{"formula": "cubic RuSi", "sg": "Pm-3m", "case": "Co_Ru defect", "xc": "r²SCAN", "remark": "not checked against measurements; a structure wasn't relaxed in its final electronic state", "Co impurity formation energy, referenced to bulk Co and bulk Ru [eV]": 1.13}
{"formula": "an extra Ir atom in amorphous SiO2 with one OH group to six Si", "case": "charge +3, Fermi level at mid-gap, mean over cells' lowest sites", "xc": "HSE06 on r2SCAN geometries", "remark": "not checked against measurements; the glass is a bond-switching model", "E_sol vs. isolated Ir atom [eV]": 3.07}
{"formula": "single interstitial Au atom in a-Si2N2O", "case": "charge +1, Fermi level at mid-gap, mean over cells' lowest sites", "xc": "HSE06 on r2SCAN geometries", "remark": "not checked against measurements; a learned potential made the glass", "E_sol vs. isolated Au atom [eV]": -0.35}
{"formula": "cubic IrAl", "sg": "Pm-3m", "case": "one Br atom captured by the Al monovacancy, Br next to 8 Ir and 6 Al, including the vacancy's formation, Br taken from Br2 gas, removed Al referred to the pure element", "xc": "PBEsol on rescaled r2SCAN geometries", "remark": "not checked against measurements; the real crystal is probably full of vacancies, unlike this ideal one", "dissolution energy neglecting zero-point vibrations [eV]": 5.96, "solution energy with zero-point vibrational energy (ZPVE) evaluated at the r2SCAN level [eV]": 5.98}